Simulation summary

| formula | system | theory | remark | initial-state contribution to the In 1s binding energy shift from the average over In atoms in the defect-free film [eV] | initial-state In 1s core-level binding energy shift relative to the same atom in the defect-free structure [eV] |
|---|---|---|---|---|---|
| InGaZnO4 (amorphous, low density, 5.53 g/cm³) | In atom (bonded to 4 O and 1 H; to 5 O without the defect; 1.90 Å from the defect) at an O vacancy holding one H (charge +1; as H on metal; the missing O was bonded to 1 In, 1 Ga and 1 Zn; nearest metals Zn at 1.9 Å, In at 2.1 Å, Ga at 2.7 Å, Zn at 3.4 Å and Zn at 3.4 Å) | r2SCAN | not checked against measurements; a learned potential made the glass; includes a lasting rearrangement of the glass; without the cell's charged background, about 0.2 eV higher per unit of positive charge; with the core hole its sign may differ | 0.27 | 0.21 |
| amorphous In-Ga-Zn oxide (In:Ga:Zn = 4:1:1) | In atom (bonded to 5 O; to 6 O without the defect; 2.49 Å from the defect) at an O vacancy holding two H (charge 0; as two H on metals; the missing O was bonded to 2 In, 1 Ga and 1 Zn; nearest metals Ga at 2.0 Å, In at 2.4 Å, Zn at 2.4 Å, In at 2.5 Å and In at 3.2 Å) | r2SCAN | not checked against measurements; a learned potential made the glass; with the core hole its sign may differ | 0.23 | 0.37 |
| In-Ga-Zn oxide (amorphous, 5:1:3 metal atomic ratio) | In atom (bonded to 5 O; 3.59 Å from the defect) at an O vacancy holding two H (charge 0; as two H on metals; the missing O was bonded to 3 In and 1 Zn; nearest metals In at 2.0 Å, In at 2.5 Å, Zn at 2.5 Å, In at 2.7 Å and In at 2.8 Å) | r2SCAN | not checked against measurements; a learned potential made the glass; includes a lasting rearrangement of the glass; with the core hole its sign may differ | 0.36 | 0.17 |
| amorphous In-Zn mixed oxide with a molar In-to-Zn ratio of 1:1 | In atom (bonded to 5 O; to 6 O without the defect; 2.31 Å from the defect) at an O vacancy holding one H (charge -1; as H on metal; the missing O was bonded to 3 In and 1 Zn; nearest metals In at 1.7 Å, In at 2.3 Å, In at 2.5 Å, In at 2.5 Å and Zn at 3.5 Å) | r2SCAN | not checked against measurements; a learned potential made the glass; it may ionize in a larger cell; metals trap two of the electrons, and in HSE06 such forms are almost never as stable as charge +1; without the cell's charged background, about 0.2 eV higher per unit of positive charge; with the core hole its sign may differ | 0.38 | 0.52 |
| In-Ga-Zn oxide (amorphous, 3:1:2 metal atomic ratio) | In atom (bonded to 5 O; 3.22 Å from the defect) at an O vacancy (charge 0; the missing O was bonded to 2 In and 2 Zn; nearest metals Zn at 1.7 Å, In at 2.0 Å, Zn at 2.3 Å, In at 2.5 Å and In at 3.2 Å) | r2SCAN | not checked against measurements; a learned potential made the glass; it may ionize in a larger cell; with the core hole its sign may differ | 0.37 | 0.12 |
| In-Ga-Zn oxide (amorphous, 2:1:1 metal atomic ratio) | In atom (with a share of the trapped electrons; neighbours O at 2.14, 2.23, 2.23 and 2.54 Å; nearest metal Ga at 2.80 Å; 1.75 Å from the defect) at an O vacancy holding one H (charge -1; as H on metal; the missing O was bonded to 2 In and 1 Ga; nearest metals Ga at 1.5 Å, In at 1.7 Å, In at 2.3 Å, Ga at 3.8 Å and In at 3.9 Å) | r2SCAN | not checked against measurements; a learned potential made the glass; metals trap two of the electrons, and in HSE06 such forms are almost never as stable as charge +1; without the cell's charged background, about 0.2 eV higher per unit of positive charge; with the core hole its sign may differ | 0.30 | 0.29 |
| a-In2O3 | In atom (bonded to 4 O and 1 H; to 5 O without the defect; 1.86 Å from the defect) at interstitial H (charge -1; as H on metal; nearest metals In at 1.8 Å, In at 1.9 Å, In at 2.8 Å, In at 2.9 Å and In at 3.5 Å) | r2SCAN | not checked against measurements; a learned potential made the glass; usually not the lowest form at this charge; without the cell's charged background, about 0.2 eV higher per unit of positive charge; with the core hole its sign may differ | 0.30 | 0.25 |